| Formula | Space group | Method | Remark | Highest Γ-point phonon frequency [cm^-1] |
|---|---|---|---|---|
| AlNTi | I-4m2 | PET-OMAD-S (machine-learned potential) | without LO-TO splitting | 645 |